When Ag4AlGaB2S8 in C2 is calculated with TM (remark: doubtful: it includes the strain energy of another functional's geometry), the enthalpy of mixing ΔH_mix from the I-4 end members Ag2GaBS4 and Ag2AlBS4 is -0.116 meV per atom.

When zinc replacing platinum in Ca1 In5 Pt1 in #123 (1 in 4) is calculated with SG4 (remark: doubtful: it includes the strain energy of another functional's geometry), the substitution energy E_sub is 1.85 eV.

When neutral interstitial magnesium in Ba1 Mg6 Zn4 in #187 (33-atom cell, from the pure elements) is calculated with GGA-PBEsol, the energy of formation is 1.63 eV.

When rhodium replacing aluminum in chalcopyrite AgAlS2 (1 in 8) is calculated with r²SCAN, the cell parameter a is 5.710 Å, the lattice constant c is 10.43 Å, the doped-site bond distance d_avg, averaged over the 4 nearest neighbours is 2.312 Å and the ΔV/V (per-atom volumes) is 0.094 %.

When Ni5 Pt1 Se8 in #119 is calculated with LDA, the DOS near EF (about ±0.4 eV) is 0.608 states/eV per atom.

We ran rev-vdW-DF2 on a 2D slab of Ca2 Cl2 S1 in #166 (1 layer) and found that its IP is 7.23 eV.

We ran MACE-MPA-0 (machine-learned potential) on Cs4Ta3BiO12 in Im-3m and found that its Hill-averaged Poisson ratio is 0.171, its isotropic aggregate VP is 4.967 km s⁻¹, its transverse wave speed cT in a polycrystalline solid is 3.128 km s⁻¹ and its θD^el is 413.1 K.

We ran HSE on La4 P1 Pd1 S2 in #10 and found that its V/N is 26.6 Å³ per atom.

When the (11-20) face of Cu1 Ga2 In1 O4 in #187 (7.5 Å film) is calculated with GGA-PBEsol, the E_surf is 1.17 J/m².

When Rh2Pt4In7Sn in Pm is calculated with PET-OMat-S (machine-learned potential), the enthalpy of formation is -0.38 eV/atom.

When indium replacing molybdenum (site 1 of 2) in Mo2 S3 Te5 V2 in #156 (1 in 6) is calculated with PBEsol+DMFT, the largest paramagnetic-state d-shell local moment at long times is 0.810 μ_B and the highest instantaneous on-site magnetic moment of the d electrons is 2.036 μ_B.

We ran rVV10 on Bi2 In1 Te4 in #166 and found that its V/N is 34.8 Å³ per atom.

When Cr1 Fe2 Pt9 in #123 is calculated with PET-OMat-S (machine-learned potential), the V/N is 14.9 Å³ per atom.

We ran BEEF-vdW on a neutral Al vacancy in Au5Al in P-62m (36-atom cell) and found that its DOS near EF (about ±0.4 eV) is 0.303 states/eV per atom.

We ran HSE on a neutral vacancy on the zirconium sublattice in Ag1 Ni4 Zr1 in #216 (24-atom cell) and found that its DOS near EF (about ±0.4 eV) is 0.389 states/eV per atom, its spin polarisation of the electronic states near the Fermi level is -45.25 %, its total spin moment per cell is 6.143 μ_B and its maximum atom-resolved spin moment is 0.552 μ_B.

When a neutral vacancy on the scandium sublattice in O12 Re1 Sc6 in #148 (38-atom cell, from the pure elements) is calculated with r²SCAN (remark: doubtful: the cell isn't fully relaxed), the energy of formation is 10.53 eV.